Computed values

Formula	Space group	Theory	Remark	Energy of mixing from SnGeS4 and SnGeTe4 in the I-4 structure [meV/atom]
SnGeTe2S2	C2	PBEsol+D3	-	25.39
SnGeTeS3	P1	PBEsol+D3	doubtful: it relaxed to a cell whose proportions differ from the given one's by over 8%	17.93